DFT results

| formula | symmetry | case | theory | remark | result |
|---|---|---|---|---|---|
| cobalt disilicide (CoSi2) | Fm-3m | molybdenum atom occupying a silicon lattice site | DFT (r2SCAN) | - | Mo Bader charge 0.80 e; μ(Mo) 0.0 μB; relaxation volume ΔV_rel 5.9 Å3; shortest Mo-Co interatomic distance 2.32 Å; shortest Mo-Si interatomic distance 2.69 Å |
| hydroxylated (-111) face of monoclinic-phase HfO2 bearing 2.3 terminal and 2.3 bridging OH groups per square nanometer | - | Zr atom (in C6H18N3Zr; bonded to 3 N, and to 2 O of the surface) of the adsorbed product of the step O-H* + Zr(NMe2)4 → O-Zr(NMe2)3* + HNMe2, at a coverage of 0.76/nm² | PBEsol ΔSCF on r2SCAN+rVV10 geometries | not checked against measurements; the product may have lower forms; less sure for a transition metal in a compound | core-level Zr 3d5/2 binding-energy shift (relative to Zr bonded to 4 N in gaseous Zr(NMe2)4) 0.52 eV |
| aqueous cleavage of the In-O bond of In(OH)2(H2O)-OZn(OH)(H2O)2 (a cluster model of an oxide of In, Ga, Zn or Sn, such as IGZO or ITO) by HF2⁻ | - | explicit solvation by 3 further H2O, 1 mol dm⁻³ etchant, mechanism in which the metal first coordinates the new ligand | LC-ωPBE-D3(BJ)/SMD//B3LYP-D4 | this method missed its lab check; the change with temperature is unreliable; the metal has fewer neighbors than in many solids, so may react far more easily than its film; the metal may hold too few waters; ωB97M-V's barriers on metals are below measured ones; forms with a further bridge, which can be much lower, were left out | decadic logarithm of the Eyring–Polanyi rate per bond in s⁻¹ at 80 °C with etchant at 1 mol dm⁻³ 8.3 |
| oxygen vacancy near the Al2O3/GaN(0001) interface | - | 1.7 Å into amorphous Al2O3 from interface 2 (N face, (000-1), of GaN), site bonded to 3 Al | hybrid DFT (HSE06) | one site in one model; the defect moves or rebonds away from this site; a lower structure may be missing; this method missed its lab check | defect effective U parameter centered on charge state +1 -0.73 eV |
| substitutional Ga impurity at a lattice site 2.3 Å beneath the (111) surface of Pd | - | - | RPBE on rescaled rev-vdW-DF2 geometries | the same calculation in rev-vdW-DF2 missed its lab check on pure metals | formation energy of substitutional Ga at the Pd site relative to GaH3(g) − 3/2 H2(g) and Pd(s) -3.31 eV; segregation energy E_seg with respect to the same type of site at a depth of 4.5 Å (negative if this site is favoured) -0.09 eV |
| H-capped silicon (100)-(2×1) surface, one H on each atom of the dimers | - | reaction AcOH → C2H4O2* (in which the surface's Si-Si bond parts; AcOH = acetic acid), A = 1.18 nm² per cell | rev-vdW-DF2//r2SCAN+rVV10 | not checked against measurements | reaction energy to the adsorbed products relative to the separated reactants (annealed surface) -0.58 eV |
| gas-phase dissociative ionization e⁻ + InHEt2 → InEt2 + H⁺ + 2 e⁻ | - | - | CCSD(T)//ωB97X-D3(BJ) | not checked against measurements | thermodynamic threshold energy at 0 K 16.59 eV |
| hafnium zirconate (HfZrO4) | P-1 | interstitial boron atom, chemically ordered alloy | G0W0@r2SCAN + r2SCAN relaxation energies | a lower state may be missing; a charge may not be stable; the host's gap may be too narrow; not converged with the cell's size; not checked against measurements | donor level (0/+1) above E_v 5.04 eV; acceptor level (-1/0) above E_v 4.84 eV |
| complex of one oxygen vacancy and 2 hydrogen atoms near the a-Al2O3/a-InGaZnO4 interface | - | distance from interface 1 into the amorphous InGaZnO4: 1.5 Å | hybrid DFT (HSE06) | one site in one model; a nearby site is lower; a lower state of another sort isn't counted; a lower structure may be missing; not checked against measurements | passivation energy gain relative to 2 free H atoms (positive = bound), for charge +2 both with and without the added atoms 5.77 eV; total detachment energy of 2 H to free atoms, Fermi level at the conduction band edge of amorphous InGaZnO4 5.77 eV |
| aqueous oxidation of the Si-Si bond of Si(OSiH3)(SiH3)(OH)-SiH3 (a cluster model of silicon with oxygen) by H2O2 | - | extra explicit H2O: 3, etchant: 1 mol/L, reaction type: multistep oxidation | PBE0-D3(BJ)/SMD//B3LYP-D4 | this method missed its lab check | Gibbs free energy of association of the separated reactants into the reactant complex at 25 °C 18.8 kJ mol⁻¹; G(TS1) − ΣG(isolated reactants) at 25 °C (Si–O bond formation and 3 H transfers) 72.3 kJ mol⁻¹; free energy of the adduct intermediate relative to the isolated reactants at 25 °C 68.9 kJ mol⁻¹; G(TS2) − G(separated reactants) at 25 °C (TS2: Si–O formation, Si–Si and O–O cleavage, 3 H transfers) 83.7 kJ mol⁻¹; relative free energy of the product complex (PC) at 25 °C, with the sum of the isolated reactants set to zero -506.2 kJ mol⁻¹ |
| amorphous InGaZnO4 | - | In atom (neighbours O at 2.11, 2.15, 2.21 and 2.37 Å; H at 1.73 Å; nearest metal Zn at 3.06 Å; 1.73 Å from the defect) at interstitial H (charge -1; as H on metal; nearest metals In at 1.7 Å, Ga at 2.4 Å, In at 2.6 Å, In at 3.1 Å and In at 3.2 Å) | HSE06 ΔSCF on r2SCAN geometries | not checked against measurements; a learned potential made the glass; usually not the lowest form at this charge; without the cell's charged background, about 0.2 eV higher per unit of positive charge | In 3d chemical shift in binding energy, referenced to the average of all In sites in the defect-free film -0.20 eV |
| gas-phase reaction PF3 → PF2 + F | - | - | r2SCAN-D4//PBE0-D3(BJ) | - | bond dissociation energy at 298 K (as an enthalpy) 536.7 kJ mol⁻¹ |